Computed values

We ran r²SCAN-L on SnTe2 [P-6m2] (remark: doubtful) and found that its average DOS within approximately ±0.4 eV of the Fermi level is 0.552 states/eV per atom.
We ran r²SCAN+rVV10 on Co2InNi2U [P-4m2] and found that its average DOS within approximately ±0.4 eV of the Fermi level is 1.036 states/eV per atom and its energy difference ΔE with respect to the Imm2 ordered configuration is -2.887 meV per atom.
When Al3Ni2Pt [P4/mmm] is calculated with r2SCAN, the average DOS within approximately ±0.4 eV of the Fermi level is 0.387 states/eV per atom.
We ran optB88-vdW on Y4IrTe3 [Cmmm] (P2/m order) (remark: doubtful: a label or description may not fit the structure that was computed) and found that its average DOS within approximately ±0.4 eV of the Fermi level is 0.644 states/eV per atom and its energy difference ΔE with respect to the Cmmm ordered configuration is 0.000 meV per atom.
We ran GFN1-xTB (tight binding) on As3B5InP3 [Cm] (+1.5% shear deformation between [100] and [010]) (remark: doubtful: it relaxed to a cell whose proportions differ from the given one's by over 8%) and found that its average DOS within approximately ±0.4 eV of the Fermi level is 0.219 states/eV per atom, its E_strained − E_unstrained is 0.662 meV per atom and its shearing stress (τ) is 0.958 GPa.
We ran r2SCAN on MnCu2 [Pnma] (on the lattice of MnPt2) and found that its average DOS within approximately ±0.4 eV of the Fermi level is 0.475 states/eV per atom and its maximum atom-resolved spin moment is 4.091 Bohr magnetons.
When Zr12Al5InN6 [P-62m] is calculated with r2SCAN, the average DOS within approximately ±0.4 eV of the Fermi level is 0.371 states/eV per atom.
When PdSe3SnTe [P21] (+2% [010] uniaxial strain) is calculated with rev-vdW-DF2, the average DOS within approximately ±0.4 eV of the Fermi level is 0.283 states/eV per atom.
We ran HSE06 on ordered Ba0.5Ca1.5Pd3Cu [R3m] and found that its average DOS within approximately ±0.4 eV of the Fermi level is 0.308 states/eV per atom.
When TiCr2AlC2 [P63/mmc] (at 5 GPa) is calculated with r2SCAN, the average DOS within approximately ±0.4 eV of the Fermi level is 0.485 states/eV per atom, the spin polarization near the Fermi level is 36.49 % and the maximum atom-resolved spin moment is 1.952 Bohr magnetons.
When Pd5Cu3 [P63/mcm] is calculated with r²SCAN+D3(BJ)-ATM, the average DOS within approximately ±0.4 eV of the Fermi level is 1.029 states/eV per atom and the energy relative to the P4/mmm phase is 125.2 meV per atom.
We ran r2SCAN on AlNb3Ru6Ti2 [Immm] (remark: doubtful: the average over energy may be far from the value at the Fermi level itself, and can even change the other way) and found that its average DOS within approximately ±0.4 eV of the Fermi level is 0.790 states/eV per atom.
As measured, unstrained B2Mn (P6/mmm) has an ordered moment of 2.6 μB (for Mn, 77 K). We ran rVV10+SOC on B2Mn [P6/mmm] (+2.4% [0001] uniaxial strain) and found that its average DOS within approximately ±0.4 eV of the Fermi level is 0.285 states/eV per atom, its maximum atom-resolved spin moment is 2.166 Bohr magnetons and its maximum absolute local orbital moment is 0.006 Bohr magnetons.
When YMnFeSi2 [F222] (F222 order) is calculated with r2SCAN, the average DOS within approximately ±0.4 eV of the Fermi level is 0.516 states/eV per atom, the spin polarization near the Fermi level is -27.99 % and the maximum atom-resolved spin moment is 2.556 Bohr magnetons.
When Fe14MnSi [Cmmm] (+0.75% [100] uniaxial strain) is calculated with r2SCAN, the average DOS within approximately ±0.4 eV of the Fermi level is 0.688 states/eV per atom, the spin polarization near the Fermi level is -7.12 % and the maximum atom-resolved spin moment is 2.546 Bohr magnetons.
When ordered Hf0.5Ti0.5AuCuIn [I-4] is calculated with r2SCAN, the average DOS within approximately ±0.4 eV of the Fermi level is 0.672 states/eV per atom.